Computed values

Sn(NMe2)4 adsorbed on bare W(110), coverage 0.88 per nm², intact by r2SCAN+rVV10 (remark: at best metastable, as a reacted form is lower in r2SCAN+rVV10) => net charge of the adsorbed species by Bader partitioning -0.79 e, ΔΦ -1.16 eV
V_O defect in amorphous In-Ga oxide, In/Ga = 1/1, E$_F$ = E$_{CBM}$, μ = ½E(O$_2$) by DD-PBE0 (remark: a learned potential made the glass; not checked against measurements) => standard deviation over samples of the lowest formation energy plus long-range migration barrier, charge +2 0.24 eV
HfCp(NMe2)3 adsorbed on bare bixbyite In2O3(111), coverage 0.56 per nm², intact by r2SCAN+rVV10 => net charge of the adsorbed species by Bader partitioning 0.17 e, shift in the local vacuum level above the surface upon adsorption -0.71 eV
the reaction Ru(PhEt)(chd)* → Ru(cyclo[C(CHCH3)CHCHCHCHCH])(chd)* + H* on Ru(0001) precovered with 5.0 H per nm², 1.59 nm² cell, PhEt: ethylbenzene, chd: 1,3-cyclohexadiene by RPBE//rev-vdW-DF2 (remark: the search may have missed a lower arrangement of the layer; any barrier to entering the layer is left out) => transition-state energy relative to the gas-phase reactant 0.98 eV
the gas-phase reaction GeH3(tBu) → GeH4 + Me2C=CH2 by ωB97M(2)//PBE0-D3(BJ) (remark: not checked against measurements) => enthalpy of reaction at 298 K 92.4 kJ/mol
a 5-layer stack of MoS2 in AbA CaC AcA CaC AbA stacking, sites lettered from the bottom, anions in capitals by HSE06 on r2SCAN+rVV10 geometries (remark: not checked against measurements) => calculated energy gap 1.54 eV
amorphous Ga-Zn mixed oxide with a molar Ga-to-Zn ratio of 5:1, O atom (bonded to 2 Ga and 1 Zn at 1.81 to 1.94 Å) (the higher in coupling of 2 such), undefected host, quenched structure no. 1 by HSE06 on r2SCAN geometries (remark: such values missed their lab check; a learned potential made the glass) => ¹⁷O QCC (C_Q) 5.61 MHz
wurtzite Al0.75Sc0.25N with Mg on 4.17% of the cation sites and Hf on 4.17% of the cation sites, stress-free, one quasi-random Al32Sc12Hf2Mg2N48 cell by r2SCAN+rVV10 => longitudinal bulk acoustic wave velocity along the c axis, open circuit 8.60 km/s
amorphous In-Zn mixed oxide with a molar In-to-Zn ratio of 1:3, In atom (bonded to 5 O; to 6 O without the defect; 2.69 Å from the defect) at an O vacancy holding one H (charge +1; as H on metal; the missing O was bonded to 3 In and 1 Zn; nearest metals Zn at 2.0 Å, In at 2.1 Å, In at 2.2 Å, In at 2.7 Å and Zn at 2.8 Å) by HSE06 on r2SCAN geometries (remark: such values missed their lab check, which had only other elements; a learned potential made the glass) => ¹¹⁵In NQCC (C_Q) 168 MHz
two-atom system of uncharged La and Ir in free space, lowest-lying state found, measured from the free-atom dissociation limit by scalar-relativistic Hartree-Fock (remark: not checked against measurements) => pair potential V(r) at r = 0.4 Å 9064.9 eV, pair potential V(r) at r = 0.45 Å 6322.4 eV, pair potential V(r) at r = 0.5 Å 4563.2 eV, pair potential V(r) at r = 0.6 Å 2524.7 eV, pair potential V(r) at r = 0.7 Å 1451.5 eV, pair potential V(r) at r = 0.8 Å 870.3 eV
amorphous In-Ga-Zn-O (In:Ga:Zn = 2:1:2), Zn atom (bonded to 4 O; 3.73 Å from the defect) at interstitial H (charge -1; as a hydroxyl; nearest metals Zn at 2.5 Å, In at 2.7 Å, Ga at 2.7 Å, Ga at 2.9 Å and Ga at 3.0 Å) by LAK on r2SCAN geometries (remark: such values missed their lab check; a learned potential made the glass; it may ionize in a larger cell; metals trap two of the electrons, and in HSE06 such forms are almost never as stable as charge +1; includes a lasting rearrangement of the glass; the sign means little, as η is near 1) => ⁶⁷Zn quadrupole coupling C_Q (eQV_zz/h) 18.6 MHz
Ir [Fm-3m, No. 225], vacancy-mediated jump of one Nb solute atom into an adjacent vacant Ir site, 2.72 Å hop along (0, 0.5, 0.5) in fractional coordinates by DFT-PBEsol (remark: not checked against measurements) => energy barrier E$_b$ 2.24 eV
gas-phase dissociative ionization e⁻ + SiMeF → SiMe⁺ + F + 2 e⁻ by ωB97M-V//ωB97X-D3(BJ) (remark: not checked against measurements) => reaction threshold energy from thermochemistry at 0 K 13.17 eV
the reaction HCOOH* → HCO* + OH* on Mo(111) by harmonic transition-state theory on rev-vdW-DF2 (remark: this method missed its lab check on barriers) => log10 k$_f$(200 °C) in s⁻¹ 12.4, log10 k$_f$(300 °C) in s⁻¹ 12.5, log10 k$_f$(400 °C) in s⁻¹ 12.6, common logarithm of the rate constant of the back reaction in s⁻¹ per site, at 300 °C and unit coverages 4.7, log10 of the reactive sticking coefficient at 300 °C 0.0
oxygen vacancy near the interface of silicon (001) with HfO$_2$, 6.5 Å into the amorphous HfO$_2$ film, measured from interface 1 (top (001) surface of Si in contact with HfO$_2$), site with 3-fold coordination to Hf by DFT-HSE06 (remark: one site in one model) => net spin moment, q = +2 0.00 Bohr magnetons, minimum Hf–Hf distance across the vacancy (q = +2) 3.58 Å
gaseous HfF2(OH)2, name: difluorodihydroxohafnium by B2GP-PLYP-D3(BJ)//ωB97X-D3(BJ) (remark: not checked against measurements; the ion is at best metastable; a dipole-bound anion wouldn't show in this basis) => electron affinity E(optimized neutral) − E(optimized anion) -0.26 eV
amorphous In-Ga mixed oxide with a molar In-to-Ga ratio of 3:1, H atom (neighbours In at 2.00 Å (which has 6 O), In at 2.04 Å (5 O), In at 2.17 Å (5 O); nearest O at 2.66 and 2.72 Å) at an O vacancy holding one H (charge +1; as H on metal; the missing O was bonded to 3 In; nearest metals In at 2.0 Å, In at 2.1 Å, In at 2.2 Å, In at 3.7 Å and In at 3.7 Å) by LAK on r2SCAN geometries (remark: such values missed their lab check, which had only other elements; a learned potential made the glass) => ²H C_Q -0.034 MHz, asymmetry parameter of the nuclear quadrupole interaction 0.43
cluster of 3 Mo atoms on the clean Ta termination of θ-TaN(0001), most stable configuration found, no reaction with the surface by RPBE (remark: the same calculation in r2SCAN+rVV10 missed its lab check) => average adatom–adatom binding energy per atom of the cluster, isolated-adatom reference (positive = attractive) 0.31 eV, E$_{detach}$ (one atom to an isolated adatom) 0.22 eV, energy per atom relative to the bulk metal 0.58 eV, per-atom atomisation energy of the adsorbed cluster into gas-phase atoms, leaving the clean slab 5.07 eV
Ba-substituted perovskite SrTiO$_3$ (3 Ba on Sr sites per 8 formula units), one quasi-random cell, stress-free, space group Cm, pseudocubic axes a ≤ b ≤ c, single domain at 0 K and fixed strain by r2SCAN+rVV10 with PBEsol's Born charges and ε∞ (remark: this method missed its lab check; functionals disagree over twofold along one direction; the cell is polar, so this may be a frozen ferroelectric's response; omits the quantum motion that keeps real SrTiO3 non-polar) => smallest principal component of the static permittivity tensor 79.5, intermediate principal static relative permittivity 174, ε$_{static}$ (largest eigenvalue) 174
wz-GaN:Mg,Zr with 16.7% Mg and 16.7% Zr as percentages of all cation sites, (0001) film, -2% biaxial strain, one Ga$_{32}$Mg$_8$Zr$_8$N$_{48}$ SQS, single-domain by DFT-PBEsol (remark: not checked against measurements) => piezoelectric coefficient e$_{33}$ 1.19 C m⁻², piezoelectric coefficient e$_{31}$ -0.64 C m⁻², piezoelectric coefficient e$_{15}$ -0.42 C m⁻², effective thin-film piezoelectric coefficient e$_{31}$,f -1.13 C m⁻²
zincblende GaAs [F-43m, No. 216], fluorine dopant on an arsenic site, neutral charge state, relaxed off-site F, interstitial-vacancy-like configuration by PBEsol (partly with r2SCAN force constants) + T-matrix and Boltzmann transport (remark: the same calculation in r2SCAN missed its lab check) => n$_{defect}$ for a 10% reduction in κ$_L$ at 300 K 5.6e+18 per cm³, n$_{defect}$ for a 50% reduction in κ$_L$ at 300 K 8.2e+19 per cm³
reaction C2H4* → 2 CH2* on Mo/N-terminated β-Mo2N(001) by optB88-vdW//rev-vdW-DF2 (remark: not checked against measurements) => reaction energy for separately adsorbed reactants and products 0.12 eV
amorphous SiO$_2$ film surface with an areal OH density of 4.1/nm², bis(cyclopentadienyl)ruthenium adsorbed on a full inhibitor layer of (dimethylamino)trimethylsilane (bound by SiMe3(NMe2) + H* → SiC3H9* + C2H7N; 2.8 per nm²), less one molecule per cell,, supercell area 1.45 nm², p$_{gas}$ = 10 Pa by transition-state theory on optB88-vdW//r2SCAN+rVV10 (remark: not checked against measurements; one patch of a glass that a learned potential made; the slab has a lower form; with estimated vibrations) => lg θ$_{eq}$ for molecular adsorption at 250 °C, with no reactions considered -4.5
two-atom system of uncharged Sr and Xe in free space, lowest electronic state found, positive when Xe carries the partial positive charge by scalar-relativistic r2SCAN => dipole moment with the atoms 3.75 Å apart 2.22 D, dipole moment with the atoms 4 Å apart 1.65 D, dipole moment with the atoms 4.4 Å apart 0.92 D